Calculated properties

Task: estimate the DFT-r2SCAN result for Zr2Pd3Pt3 (Pmmm).
Answer: mean Bader effective charge Q_B of Zr 1.90 e, mean Bader effective charge Q_B of Pd -0.43 e and mean Bader effective charge Q_B of Pt -0.84 e

Q: What does DFT-r2SCAN give for Sc2RhZn16 (R3m)?
A: The Re ε_r at 633 nm wavelength is -2.2 and the Im(ε) at 633 nm is 21.